{"compound": "ZrCo₂In", "space_group": "Fm3̄m, #225", "method": "DFT-PBEsol", "magnetic moment [μB/atom]": 0.26}
{"compound": "Fe₂TlTe₃", "space_group": "Cmcm, #63", "system": "spins parallel", "method": "HSEsol", "magnetic moment [μB/atom]": 0.96}
{"compound": "BaScIrO₆", "space_group": "P312, #149", "method": "revTPSS", "magnetic moment [μB/atom]": 0.22}
{"compound": "Ca₃GdNP₂", "space_group": "Immm, #71", "method": "DFT-PBEsol", "magnetic moment [μB/atom]": 1.00}
{"compound": "Bi₂RuFeO₆", "space_group": "P4/mmm, #123", "method": "DFT (LDA)", "magnetic moment [μB/atom]": 0.52}
{"compound": "InFeGaF₆", "space_group": "C2, #5", "system": "spins parallel", "method": "DFT-r2SCAN", "magnetic moment [μB/atom]": 0.44}
{"compound": "RuAg2CuO4", "space_group": "P2/m", "system": "on the lattice of FeAg2CuO4", "method": "DFT-PBEsol", "magnetic moment [μB/atom]": 0.14}
{"compound": "BaLuCuCoO₅", "space_group": "P4mm, #99", "method": "rSCAN", "magnetic moment [μB/atom]": 0.43}
{"compound": "La₄Ni₃PtO₁₀", "space_group": "P1̄, #2", "system": "-3% biaxial strain in the (001) plane, other dimensions held", "method": "DFT-HSE06", "magnetic moment [μB/atom]": 0.22}
{"compound": "CoRh", "space_group": "Pnma, #62", "method": "r2SCAN+rVV10", "magnetic moment [μB/atom]": 1.47}
{"compound": "SrCoPdO₆", "space_group": "P3̄1m, #162", "system": "-2% uniaxial strain along [0001]", "method": "DFT-r2SCAN", "remark": "doubtful: a missing or small moment may come from starting with too little spin, or none", "magnetic moment [μB/atom]": 0.22}
{"compound": "MnPdP", "space_group": "Pmmn, #59", "system": "spins up-up-down-down", "method": "MS-PBEl", "magnetic moment [μB/atom]": 0.00}
{"compound": "FeCo2Ni", "space_group": "I-4m2", "method": "rMS-RPBEl", "magnetic moment [μB/atom]": 1.66}
{"compound": "MoCo₇", "space_group": "P6̄m2, #187", "method": "DFT-PBEsol", "magnetic moment [μB/atom]": 0.84}
{"compound": "Mn₃Sn", "space_group": "Fm3̄m, #225", "system": "-4.5% uniaxial strain along [001]", "method": "PBEsol+SOC", "remark": "not the ground state; doubtful", "magnetic moment [μB/atom]": 0.25}
{"compound": "Fe₃Ir₂PdNi₆", "space_group": "Pmm2, #25", "system": "+2.4% biaxial strain in the (001) plane", "method": "DFT-HSE06", "magnetic moment [μB/atom]": 1.39}